Calculations on Nb4Ge3Sn (Pm, #6) with r2SCAN+SOC yield a calculated band gap of 0.00 eV.

With PET-OMAD-S (machine-learned potential), we obtain for SrCaTe2 (strontium calcium telluride) (R-3m, #166) a shear modulus (Hill average) of 23.16 GPa, a Young's modulus (Hill average) of 57.52 GPa, an elastic constant C11 of 65.95 GPa, an elastic constant C12 of 19.48 GPa, an elastic constant C13 of 25.98 GPa and an elastic constant C33 of 59.85 GPa.